First-principles data

- PdAsN (P213): PBEsol0 calculated band gap 0.93 eV
- BeHgZnTe3 (010) (No. 44), 4.3 Å thick layer: GGA-PBEsol calculated band gap 1.58 eV
- YHOSe (100) (No. 11), 10.3 Å thick layer: HSE06 calculated band gap 3.23 eV
- MnCo8 (No. 139): HSE06 calculated band gap 0.00 eV
- CsCu2Cl2I (100) (No. 11), 14.1 Å thick layer: HSE06 calculated band gap 3.49 eV
- SrCaGa2 (No. 38): HSE06 calculated band gap 0.00 eV
- V2Sn3Se10 (No. 12), ultrathin sheet, layer count 1: HSE12s calculated band gap 0.00 eV
- chalcopyrite AgGaSe2 (I-42d): GGA-PBEsol calculated band gap 0.20 eV; vs observed: band gap = 1.8 eV (chalcopyrite, 298 K, direct)
- NiIn3 (P42/mnm), (100) surface, 13.5 Å film: HSEsol calculated band gap 0.00 eV
- Ta6W5Mo (010) (No. 71), 6.8 Å thick layer: r²SCAN calculated band gap 0.00 eV
- LaCu2, (110)-oriented film, film thickness ~13 Å: HSE06 calculated band gap 0.00 eV
- Ti2MoSb (110) (No. 123), 4.8 Å thick layer: HSE06 calculated band gap 0.00 eV
- AuAg4In (11-20) (No. 156), 8.9 Å thick layer: HSEsol calculated band gap 0.00 eV
- WMo, (111) film, about 7 Å thick, with Ta for the outermost W: HSE06 calculated band gap 0.00 eV
- CsCdBiBr6 (No. 149): HSE06 calculated band gap 4.39 eV
- Zr2TiZn3 (101) (No. 123), 9.2 Å thick layer: HSE06 calculated band gap 0.00 eV
- MgCd2S3 (Cmc21): HSE06 calculated band gap 2.93 eV
- Sc2MnFeCGe2 (Cm), (010) surface, 5.5 Å film: HSE06 calculated band gap 0.00 eV
- RbNaTlBi (No. 160): HSE06 calculated band gap 0.71 eV
- Nb2Fe (I4/mmm), (100) surface, 4.7 Å film: HSE06 calculated band gap 0.00 eV
- ZrPdAg (10-10) (No. 194), 12.3 Å thick layer: HSE12s calculated band gap 0.00 eV
- PdAuBi6 (R-3), (11-20) surface, 10.5 Å film: r2SCAN+SOC calculated band gap 0.00 eV
- Ti2Co2Cu (No. 127): SOGGA calculated band gap 0.00 eV
- Ta3In2Se6 (No. 155): r²SCAN calculated band gap 0.00 eV
- InGa2Te3 (No. 8), ultrathin sheet, layer count 1: r2SCAN+rVV10 calculated band gap 1.73 eV
- Mg5Au3 (I4/mcm), (101) surface, 11.9 Å film: HSE06 calculated band gap 0.00 eV
- NbPt3Al2 (101) (No. 123), 10.9 Å thick layer: HSE06 calculated band gap 0.00 eV
- SrPd2Si2, (100) film, about 8 Å thick, with Pt for the outermost Pd: HISS+SOC calculated band gap 0.00 eV
- RhPd4 (10-11) (No. 166), 7.1 Å thick layer: GGA-PBEsol calculated band gap 0.00 eV
- Ca2Mg3Y (P4/mmm): HISS calculated band gap 0.00 eV
- MgPb4Se5 (100) (No. 12), 12.2 Å thick layer: HISS+SOC calculated band gap 1.25 eV
- Cd2Zn2Hg2S3Se3 (Cm): LDA calculated band gap 0.21 eV